| crystal | symmetry | method | result |
|---|---|---|---|
| Hf3Zr4Ti intermetallic | Pmm2 | r2SCAN | ⟨q_Bader⟩(Hf) -0.77 e; ⟨q_Bader⟩(Zr) 0.61 e; ⟨q_Bader⟩(Ti) -0.11 e |
| MgNbIrZn | F-43m | r2SCAN | ⟨q_Bader⟩(Mg) 1.61 e; ⟨q_Bader⟩(Nb) 1.09 e; ⟨q_Bader⟩(Ir) -2.35 e; ⟨q_Bader⟩(Zn) -0.35 e |
| inverse spinel copper(II) gallate | P4_122 | r2SCAN+U | ⟨q_Bader⟩(Cu) 1.24 e; ⟨q_Bader⟩(Ga) 1.97 e; ⟨q_Bader⟩(O) -1.30 e |
| La2HfPt4Si3 | P-4m2 | r2SCAN | ⟨q_Bader⟩(La) 1.60 e; ⟨q_Bader⟩(Hf) 1.59 e; ⟨q_Bader⟩(Pt) -1.57 e; ⟨q_Bader⟩(Si) 0.49 e |